Within PBE+D3(BJ), WMoS2Se2 (space group Pm, No. 6) ((001)-plane biaxial strain: -4.5%, cell clamped out of plane) is found to have an avg. NN distance rNN of 2.417 angstrom, a shortest W nearest-neighbour distance of 2.372 angstrom and a maximum distance from W to its first-shell neighbors of 2.510 angstrom.
SnSi7 (space group P2_1/m, No. 11) (+1.6% strain along the [001] axis, no transverse cell relaxation) was studied in DFT-LDA, where its avg. NN distance rNN equals 2.381 angstrom, its shortest Sn nearest-neighbour distance equals 2.500 angstrom and its maximum distance from Sn to its first-shell neighbors equals 2.693 angstrom.
InGa2N3 (space group P3m1, No. 156) (shear strain of +6.75% between the [11-20] and [0001] directions) was studied in DFT (PBEsol), where its avg. NN distance rNN equals 1.981 angstrom, its shortest N nearest-neighbour distance equals 1.923 angstrom and its maximum distance from N to its first-shell neighbors equals 2.178 angstrom.
A nanosheet of germanium(II) iodide (GeI2) was studied in DFT (PBE), where its avg. NN distance rNN equals 3.034 angstrom, its vertical distance between the top and bottom atoms equals 3.488 angstrom, its a-axis length equals 4.300 angstrom and its average of the 6 shortest interatomic distances from the Ge site equals 3.034 angstrom.
NbMoN2 (space group Imm2, No. 44) ((001)-plane biaxial strain: +3%, cell clamped out of plane) was studied in r2SCAN meta-GGA, where its avg. NN distance rNN equals 2.232 angstrom, its shortest Mo nearest-neighbour distance equals 2.230 angstrom and its maximum distance from Mo to its first-shell neighbors equals 2.271 angstrom.
Ti2Sn2S5Se3 (space group Pm, No. 6) (in the unit cell of Zr2Sn2S5Se3) was studied in r2SCAN+D3(BJ), where its avg. NN distance rNN equals 2.529 angstrom and its average of the 6 shortest interatomic distances from the Ti site equals 2.528 angstrom.
Within DFT (PBEsol), PtNiGeSi (space group Pm, No. 6) ((100)-plane biaxial strain: +3%, cell clamped out of plane) is found to have an avg. NN distance rNN of 2.385 angstrom, a shortest Ge nearest-neighbour distance of 2.428 angstrom and a maximum distance from Ge to its first-shell neighbors of 2.963 angstrom.
Sc2YN3 (space group Immm) (on the lattice of Sc2InN3) was studied in DFT (PBE), where its avg. NN distance rNN equals 2.246 angstrom and its average of the 6 shortest interatomic distances from the Y site equals 2.334 angstrom.
Within PBE+D3(BJ), 1T-ZrSe2 (space group P-3m1) (on the lattice of SnSe2) is found to have an avg. NN distance rNN of 2.704 angstrom and an average of the 6 shortest interatomic distances from the Zr site of 2.704 angstrom.
A nanosheet of plumbous oxide (PbO) (+1.5% equibiaxial in-plane strain) was studied in DFT (PBEsol), where its avg. NN distance rNN equals 2.332 angstrom, its vertical distance between the top and bottom atoms equals 2.349 angstrom, its shortest O nearest-neighbour distance equals 2.332 angstrom and its maximum distance from O to its first-shell neighbors equals 2.332 angstrom.
InGa2B2As5 (space group I-4m2) (on the lattice of InGa2B2P5) was studied in DFT (PBEsol), where its avg. NN distance rNN equals 2.181 angstrom and its average distance from the As site to its first coordination shell equals 2.190 angstrom.
Within r2SCAN+rVV10, Mo3ReSe8 (space group Pmm2, No. 25) (in the unit cell of Mo3ReS8) is found to have an avg. NN distance rNN of 2.490 angstrom and an average of the 3 shortest interatomic distances from the Se site of 2.498 angstrom.
LaIn2Sn (space group P4/mmm, No. 123) (in the unit cell of LaSnPb2) was studied in DFT (PBE), where its avg. NN distance rNN equals 3.480 angstrom and its average of the 12 shortest interatomic distances from the In site equals 3.484 angstrom.
Ga2PAs (space group P-4m2, No. 115) (in the unit cell of In2PAs) was studied in DFT (PBE), where its avg. NN distance rNN equals 2.616 angstrom and its average of the 4 shortest interatomic distances from the Ga site equals 2.631 angstrom.
Within DFT (PBE), orthorhombic dinickel germanide ((100)-plane biaxial strain: -3%, cell clamped out of plane) is found to have an avg. NN distance rNN of 2.336 angstrom, a shortest Ge nearest-neighbour distance of 2.313 angstrom and a maximum distance from Ge to its first-shell neighbors of 2.829 angstrom.
Within DFT (PBE), wurtzite copper monochloride (space group P6_3mc, No. 186) (-3% strain along the [11-20] axis, no transverse cell relaxation) is found to have an avg. NN distance rNN of 2.302 angstrom, a shortest Cu nearest-neighbour distance of 2.302 angstrom and a maximum distance from Cu to its first-shell neighbors of 2.342 angstrom.